Crystal & Symmetry & Case & Theory & Remark & Result \\
\hline
2 added Cl at a regular Si-Si bond near the nitridated SiO$_{2}$/Si(001) interface & - & d$_{int}$ = 1.2 Å (in Si, from interface #1) & r2SCAN & one site in one model; shallow levels aren't counted; the defect moves or rebonds away from this site & stable charge across the gap of Si 0.00 e \\
Al1 Cu3 & Pmmn & freestanding 0.47-nm-diameter nanowire oriented along the [100] direction, 6 atoms per axial period (Al$_{2}$Cu$_{4}$), setting with b longer than a & r2SCAN & - & mean change in bond length on relaxing from the ideal cut -3.1 %; largest distance between nuclei across the wire 2.8 Å \\
amorphous In-Ga-Zn oxide (In:Ga:Zn = 1:1:2) & - & O atom (neighbours Zn at 1.89 Å (which has 4 O), Ga at 1.92 Å (4 O), Ga at 1.95 Å (4 O), Zn at 2.09 Å (4 O)), defect-free, quenched sample 6, 1 eV broadening, energy scale calibrated to ZnO's measured peak & LAK with a full core hole on r2SCAN geometries & such values missed their lab check; a learned potential made the glass & onset of the O K-edge absorption (where the cross-section reaches 0.25 Mb) 532.99 eV; centroid of the O K-edge absorption (over 528 to 548 eV) 538.77 eV; peak energy of the O K-edge absorption (the only peak) 534.5 eV \\
tantalum mononitride & P$\bar{6}$m2 & Br$_{i}$, lowest-energy site, kick-out configuration with Br on the N site, Br coordinated by 6 N and 6 Ta, host N displaced from lattice sites, Br referenced to Br$_{2}$ gas & PBEsol on rescaled r2SCAN geometries & not checked against measurements; the small cell strains the interstitial, raising its energy & solution energy (without zero-point energy) 11.36 eV; solution energy (with zero-point energy from r2SCAN) 11.41 eV \\
IrAl/ZrO$_{2}$/IrAl capacitor (polar Pca2_1 (001) film, (110) electrodes, short-circuited) & - & thickness 8 cation planes, CsCl-structured IrAl strained in plane to the ferroelectric, atomically sharp interfaces, monodomain, polarization with respect to the cubic fluorite phase & PBEsol on r2SCAN+rVV10 geometries & not checked against measurements & out-of-plane electric field in the film (negative if it opposes the polarization) 2.2 MV/cm \\
reaction dmap* → CH3N(CH3)CH2C(CH3)O* + H* on Al-terminated Ni2Al3(10-11) & - & dmap: 1-dimethylamino-2-propoxide & harmonic transition-state theory on rev-vdW-DF2 & this method missed its lab check on barriers; the barrier may be too low, as DFT didn't follow the whole path & log10 of the forward rate constant in s⁻¹ (200 °C) -1.5; log10 of the forward rate constant in s⁻¹ (300 °C) 1.1; log10 of the forward rate constant in s⁻¹ (400 °C) 3.0; log10 of the backward rate constant in s⁻¹ (300 °C, per site at unit coverages) -0.5 \\
vacant O site in amorphous In–Ga–Zn oxide (In:Ga:Zn = 1:1:4) & - & independent structural model 4 with 156 atoms & DD-PBE0 + transition-state theory with r2SCAN prefactors & a learned potential made the glass; not checked against measurements; corrected for the glass's own relaxation & log10 of the defect's diffusivity in cm²/s (charge +2, at 100 °C) -20.2; log10 of the defect's diffusivity in cm²/s (charge +2, at 200 °C) -16.2; log10 of the defect's diffusivity in cm²/s (charge +2, at 300 °C) -13.7 \\
thermal ALD of Ru on Ru(10-15) from Ru(Me-amd)2(CO)2, then N2H4 & - & doses: 10 Pa for 2 s then 100 Pa for 10 s, with 5 s purges, Me-amd: N,N'-dimethylacetamidinate & a mean-field microkinetic model on rev-vdW-DF2 (worse than guessing on published processes) & this model missed its lab check; every site acts as a step edge in the model; the precursor already loosens a ligand as it lands; the model has no sink for the precursor's carbon, so any that stays limits growth; no growth of Ru, with solid C favoured; that may be false, as this functional puts deposition too far uphill & net Ru growth per cycle (200 °C) 0.045 atoms/nm² \\
monoclinic zirconium dioxide & P2$_{1}$/c & (N$_{O}$ + F$_{O}$) complex, charge +1, spin 1/2, on the O site with 3 Zr at a mean 2.09 Å and the O site with 3 Zr at a mean 2.09 Å, about C1 symmetry, nucleus: N with 3 Zr at 2.13 to 2.20 Å, part of the defect and with the most spin & r2SCAN on HSE06 geometries & this charge is never the stable one; in a test radical the isotropic part was over 25% off the all-electron value & isotropic ¹⁴N hyperfine coupling a 40.5 MHz; axial ¹⁴N hyperfine coupling b (A∥ = a + 2b) 36.2 MHz \\
MFM capacitor at V = 0 (film: Pca21 Hf$_{0.5}$Zr$_{0.5}$O$_{2}$ (001), both electrodes: Mo (110)) & - & film 8 cation planes thick, ordered alloying, bcc Mo at the film's in-plane lattice constant, sharp monodomain, cubic fluorite reference for P, Ta monolayer substituting the top electrode's film-side first plane, polarization pointing from the bottom interface toward the top & RPBE on r2SCAN+rVV10 geometries & not checked against measurements & out-of-plane electric field in the film (negative if it opposes the polarization) -1.8 MV/cm \\
reaction Al(CH3)3* → Al(CH3)2* + CH3* on Al-terminated RuAl(100) precovered with 2.5 (EtCp) per nm² & - & supercell area of 1.61 nm² & RPBE//rev-vdW-DF2 & the barrier may be far too high, as the path may not begin at the reactant's lowest pose; the saddle has no imaginary mode on a rigid slab; the layer rearranges into a higher form than its reference, and a lower one may exist; the search may have missed a lower arrangement of the layer; the reactant is unbound in this method, so this means little & activation barrier from the adsorbed reactant 1.89 eV \\
gaseous Cu(OH)(dmap) & - & name: (1-dimethylamino-2-propoxo)(hydroxo)copper & G0W0@ωB97X-D3(BJ)//ωB97X-D3(BJ) & not checked against measurements & binding energy of occupied level 25 (counted from the highest, with levels of like energy grouped) 14.0 eV; binding energy of occupied level 26 (counted from the highest, with levels of like energy grouped) 14.1 eV; binding energy of occupied level 27 (counted from the highest, with levels of like energy grouped) 14.5 eV; binding energy of occupied level 28 (counted from the highest, with levels of like energy grouped) 14.5 eV; binding energy of occupied level 29 (counted from the highest, with levels of like energy grouped) 14.8 eV; binding energy of occupied level 30 (counted from the highest, with levels of like energy grouped) 14.9 eV \\